Crystal  Space group  System  Functional  Result
Ta3MnLiNaO8  R3m  -  PBEsol  volume 11.9 Å³ per atom
Zn2SSe  P3m1  neutral antisite S on the Se sublattice (S_Se) (site 2 of 2), 32-atom supercell, referenced to the pure elements  MACE-MPA-0+D3(BJ) (machine-learned potential)  formation enthalpy -0.37 eV
Ta2AsP  Imm2  (010) surface plane, 3.4 Å slab  PBE  electron affinity χ 4.74 eV
CSi3  P-4m2  -  PBE  electronic density of states near the Fermi level (within about 0.4 eV) 0.118 states/eV per atom